First-principles data

- the reaction SiH2Br2* → SiH2Br* + Br* on Mo(110): rev-vdW-DF2 (remark: not checked against measurements) reaction energy (each species adsorbed separately) -1.12 eV